Computed values

| Compound | Space group | Theory | K_0 [GPa] |
|---|---|---|---|
| AlSi5Mo2Ru4 | No. 139 | PET-OMAD-S (machine-learned potential) | 231 |
| Zr4GaC2P | P-6m2 | PBEsol | 154 |
| PbZn3Hg2S5Se | No. 8 | PBEsol | 53 |
| ordered In0.5Ga0.5 | No. 123 | PBEsol | 51 |
| ordered Ga0.8Al0.2As | No. 119 | GFN1-xTB (tight binding) | 56 |
| GaAlInB2N5 | Cm | MACE-MPA-0 (machine-learned potential) | 199 |
| RbScC2S4O2 | No. 2 | PBEsol | 21 |
| CaMgSe2 | No. 123 | MACE-MPA-0 (machine-learned potential) | 53 |
| Y4ScAl5 | P4/mmm | PET-OMat-S (machine-learned potential) | 66 |
| LaPd4Zn | Cmmm | HSE06 | 121 |
| CaCuAl6 | No. 123 | PBEsol | 74 |
| MgAu5As | No. 123 | HSE06 | 108 |
| ZrZn5 | No. 65 | HSE06 | 90 |
| RbZnSb | No. 194 | PBEsol | 28 |
| CSi11 | No. 25 | r2SCAN | 105 |
| ordered LaPtSb0.25P0.75 | No. 44 | MACE-MPA-0 (machine-learned potential) | 101 |